DFT results

| formula | symmetry | theory | real part of the dielectric function at 633 nm | Im(ε) at 633 nm |
|---|---|---|---|---|
| Ag7Cr | Fm-3m | r²SCAN | -15 | 8.7 |
| Sn4Au2Ir | C2/m | r²SCAN | -3.5 | 22 |
| InZnAu4 | Imma | r²SCAN | -21 | 9.6 |
| Sn4In3AgSr2 | P-4m2 | r²SCAN | 1.1 | 30 |
| YWGe3 | P63/mmc | r²SCAN | 13 | 17 |
| Zr5CP3 | P63/mcm | r²SCAN | -0.25 | 22 |